First-principles data

| formula | symmetry | functional | result |
|---|---|---|---|
| Ca3 Hf2 N6 Ta1 | C2/m | r2SCAN meta-GGA | ε″ (interband, 0.5 eV) 2.8; ε″ (interband, 0.75 eV) 2.5; ε″ (interband, 1 eV) 1.0; ε″ (interband, 1.25 eV) 0.53; ε″ (interband, 1.5 eV) 0.23; ε″ (interband, 2 eV) 0.23 |
| Fe1 O6 Pu1 Sr2 | P21/c | r²SCAN+U | DOS effective mass m_d* of the conduction band 18 m0; effective density of states for electrons at T = 300 K 2e+21 cm^-3; separation between the lowest conduction band and the next one of the same spin 0.00 eV; energy offset to the CBM of the other spin channel 0.51 eV; effective mass of holes 3.1 m0; m_dh* 2.1 m0 |